First-principles data

Task: estimate the r2SCAN+rVV10 result for Ra(110) [Im-3m] on MnPt(110) [P4/mmm].
Answer: interfacial work of separation 1.83 J m⁻², shortest interfacial contact distance 3.03 Å and contact potential difference -2.22 eV

Q: What does r2SCAN+rVV10 give for Ca3SnO(110) [Pm-3m] on PtS(101) [P42/mmc]?
A: The interfacial work of separation is 1.68 J m⁻², the shortest interfacial contact distance is 2.70 Å and the interface dipole Δ is -3.11 eV.

Q: What does r2SCAN+rVV10 give for Na(110)/WSi-terminated W5Si3(110)?
A: The interfacial work of separation is 1.51 J m⁻², the Wad (capped at 2γ_metal) is 0.53 J m⁻², the equilibrium contact angle is 0 ° and the metal–substrate distance is 2.28 Å.

Task: estimate the r2SCAN+rVV10 result for Ru7B3(0001) [P63mc] on Cd2GeAs4(100) [Pnma] (remark: this method failed a lab check: work of separation).
Answer: interfacial work of separation 2.99 J m⁻²